antiperovskite Li$_{3}$HTe; r2SCAN meta-GGA; volume: 14.8 Å³ per atom
triclinic PbReO$_{4}$F (space group P$\bar{1}$, triclinic); r²SCAN+rVV10; volume: 15.9 Å³ per atom